First-principles data

r2SCAN-D4/SMD//B3LYP-D4 gives F⁻-induced Si–Ge bond scission in the SiGe model cluster Si(GeH3)(OH)2-GeH3 in water (explicit solvation by 6 further H2O, 1 mol dm⁻³ etchant, by an associative mechanism) (remark: this method missed its lab check) a relative Gibbs energy of the post-reaction complex (25 °C, separated reactants as zero) of -75.5 kJ mol⁻¹.
r2SCAN-D4/SMD//B3LYP-D4 gives the attack of H2O2 on the Si-N bond of the silicon nitride model cluster SiF3-N(SiH3)2 in aqueous solution, cleaving it with the O-O bond of H2O2 preserved (explicit solvation by 3 further H2O, 1 mol dm⁻³ etchant, by an associative mechanism) (remark: this method missed its lab check) a relative Gibbs energy of the post-reaction complex (25 °C, separated reactants as zero) of -7.5 kJ mol⁻¹.
ωB97M-V/SMD//B3LYP-D4 gives the aqueous-phase hydrolysis of the Si-O linkage by water in the SiF3-OSi(OH)F2 cluster representing SiO2 (microsolvated by 3 additional waters, in pure water, associative channel) (remark: this method missed its lab check) a relative Gibbs energy of the post-reaction complex (25 °C, separated reactants as zero) of -0.1 kJ mol⁻¹.
PBE0-D3(BJ)/SMD//B3LYP-D4 gives the aqueous reaction of the HF2⁻ ion with TaO(OH)2-NHTaO(OH)2 (a model cluster for the oxidised surface of tantalum nitride) that breaks the Ta–N bond (1 M etchant, 3 more waters treated explicitly, bond from the metal to the incoming group forms first) (remark: this method missed its lab check; includes the metal's uptake of water; the metal may hold too few waters; forms with a further bridge, which can be much lower, were left out) a relative Gibbs energy of the post-reaction complex (25 °C, separated reactants as zero) of -205.9 kJ mol⁻¹.
LC-ωPBE-D3(BJ)/SMD//B3LYP-D4 gives the aqueous cleavage of the Si-Ge bond of SiH2(GeH3)-GeH3 (a cluster model of SiGe) by OH⁻ (6 further explicit waters, etchant at 1 mol/L, associative path) (remark: this method missed its lab check) a relative Gibbs energy of the post-reaction complex (25 °C, separated reactants as zero) of -51.8 kJ mol⁻¹.
ωB97M-V/SMD//B3LYP-D4 gives the aqueous GeCl(OH)2-OGeH3 + H3PO4 reaction (Ge–O cleavage, GeO2 cluster model) (explicit solvation by 3 further H2O, 1 mol dm⁻³ etchant, by an associative mechanism) (remark: this method missed its lab check) a relative Gibbs energy of the post-reaction complex (25 °C, separated reactants as zero) of 22.9 kJ mol⁻¹.
PBE0-D3(BJ)/SMD//B3LYP-D4 gives the aqueous cleavage of the Si-As bond of SiH2(OH)-AsH2 (a cluster model of arsenic-doped silicon) by water (helped by NH3) (explicit solvation by 3 further H2O, 1 mol dm⁻³ etchant, by an associative mechanism) (remark: this method missed its lab check) a relative Gibbs energy of the post-reaction complex (25 °C, separated reactants as zero) of -39.4 kJ mol⁻¹.
r2SCAN-D4/SMD//B3LYP-D4 gives H2F3⁻-mediated cleavage of the Si-O bond of Si(OH)2F-OH in water (explicit solvation by 3 further H2O, 1 mol dm⁻³ etchant, by an associative mechanism) (remark: this method missed its lab check) a relative Gibbs energy of the post-reaction complex (25 °C, separated reactants as zero) of -24.4 kJ mol⁻¹.
ωB97M-V/C-PCM//B3LYP-D4 predicts that the splitting of the silicon model compound SiH(SiH3)2-SiH3 at the Si-Si bond by the OH⁻ anion in water (explicit solvation by 2 further H2O, 1 mol dm⁻³ etchant, by an associative mechanism) (remark: this method missed its lab check) has a relative Gibbs energy of the post-reaction complex (25 °C, separated reactants as zero) of -67.9 kJ mol⁻¹.
ωB97M-V/SMD//B3LYP-D4 gives the reaction of Si(OSiH3)F2–OSiH3 (model compound for SiO2) with H3PO4 and the H3O⁺ ion that cleaves the Si–O linkage in water (3 extra explicit H2O, [preassociated etchant] = 1 M, associative mechanism) (remark: this method missed its lab check) a relative Gibbs energy of the post-reaction complex (25 °C, separated reactants as zero) of 48.7 kJ mol⁻¹.
ωB97M-V/C-PCM//B3LYP-D4 gives the wet-etch step in which aqueous OH⁻ and N(CH3)4⁺ together break the Si-N bond of the SiCN model Si(CH2SiH3)(OH)2-NHSiH3 (3 extra explicit H2O, [preassociated etchant] = 1 M, associative mechanism) (remark: this method missed its lab check) a relative Gibbs energy of the post-reaction complex (25 °C, separated reactants as zero) of -44.6 kJ mol⁻¹.
ωB97M-V/C-PCM//B3LYP-D4 predicts that the reaction of SiF3–N(CH3)2 (model compound for SiCN) with HF and the H3O⁺ ion that cleaves the Si–N linkage in water (3 extra explicit H2O, [preassociated etchant] = 1 M, associative mechanism) (remark: this method missed its lab check) has a relative Gibbs energy of the post-reaction complex (25 °C, separated reactants as zero) of -115.9 kJ mol⁻¹.
PBE0-D3(BJ)/SMD//B3LYP-D4 predicts that the aqueous cleavage of the Zn-O bond of Zn(OH)(H2O)2-OIn(OH)2(H2O) (a cluster model of an oxide of In, Ga, Zn or Sn, such as IGZO or ITO) by acid hydrolysis with H3O⁺ (3 additional explicit water molecules, 1 M etchant, hydrolysis) (remark: this method missed its lab check; includes the metal's uptake of water; the metal may hold too few waters; forms with a further bridge, which can be much lower, were left out) has a relative Gibbs energy of the post-reaction complex (25 °C, separated reactants as zero) of -25.1 kJ mol⁻¹.
ωB97M-V/C-PCM//B3LYP-D4 predicts that the aqueous cleavage of the Si-Si bond of Si(OH)3-SiH2F (a cluster model of silicon) by HF (3 further explicit waters, etchant at 1 mol/L, associative path) (remark: this method missed its lab check) has a relative Gibbs energy of the post-reaction complex (25 °C, separated reactants as zero) of -127.2 kJ mol⁻¹.
LC-ωPBE-D3(BJ)/SMD//B3LYP-D4 gives the aqueous cleavage of the Ge-Ge bond of Ge(OH)2-Ge on an edge of a ten-atom cage cut from germanium and capped with H, as on a (100) face (a cluster model of germanium) by F⁻ (explicit solvation by 3 further H2O, 1 mol dm⁻³ etchant, by an associative mechanism) (remark: this method missed its lab check) a relative Gibbs energy of the post-reaction complex (25 °C, separated reactants as zero) of 68.0 kJ mol⁻¹.
r2SCAN-D4/SMD//B3LYP-D4 gives the cleavage of the Si-O bond in the hydrogen silsesquioxane model cluster SiH2(OSiH3)-OSiH3 by aqueous H3PO4 (explicit solvation by 3 further H2O, 1 mol dm⁻³ etchant, by an associative mechanism) (remark: this method missed its lab check) a relative Gibbs energy of the post-reaction complex (25 °C, separated reactants as zero) of 23.4 kJ mol⁻¹.